Calculated properties

Q: What does r²SCAN give for near-interfacial V_O in an amorphous HfO2/In2O3 bilayer, both layers amorphous (0.3 Å into the amorphous In2O3 from interface 2, total charge 0, reaction: the O vacancy + H2 → 2 H on its cations) (remark: one path at one site in one model; an end point may not be fully relaxed; not checked against measurements)?
A: The back-reaction barrier, Eb,rev is 0.77 eV.

Task: estimate the RPBE result for an N DB with three Ga back bonds near the Si3N4/Al0.25Ga0.75N interfaces on the polar faces (0.9 Å into the Al0.25Ga0.75N from interface 2, the N face, (000-1), of Al0.25Ga0.75N against Si3N4, total charge 0, reaction: N-H + H′2 → N-H′ + HH′) (remark: one path at one site in one model; an end point may not be fully relaxed; more than one step, with one saddle converged; the path dips below its end; not checked against measurements).
Answer: back-reaction barrier, Eb,rev 0.82 eV

Q: What does r²SCAN give for an O vacancy near the interface of Al2O3 on cation-terminated In0.5Ga0.5As(001) (2.0 Å into the amorphous Al2O3 from interface 1, the upper cation-terminated (001) face of In0.5Ga0.5As against Al2O3, total charge +1, reaction: H in the O vacancy → the vacancy + H on a nearby anion) (remark: one path at one site in one model; the products have a lower arrangement; not checked against measurements)?
A: The back-reaction barrier, Eb,rev is 0.23 eV.

Q: What does r²SCAN give for an N DB with two Si back bonds near the Si3N4/(001) Si interface (1.6 Å into the amorphous Si3N4 from interface 2, total charge +1, reaction: N-H → bare N + H in a nearby bond) (remark: one path at one site in one model; the atom ends bonded to another, not bare; a carrier stays in the bands, so the reacting atoms have another charge; not checked against measurements)?
A: The back-reaction barrier, Eb,rev is 1.02 eV and the energy of reaction (final minus initial state) is 2.02 eV.